Computed values

bare W(110), H2O adsorbed on a full inhibitor layer of diethyl sulfide (bound by Et2S → C2H5S* + C2H5*; 2.7 per nm²), 1.48 nm² cell by r2SCAN+rVV10 (remark: the reference surface relaxed to a lower form) => closest H···W contact, H of the molecule to W of the surface 2.96 Å, q_Bader of the adsorbed molecule -0.06 e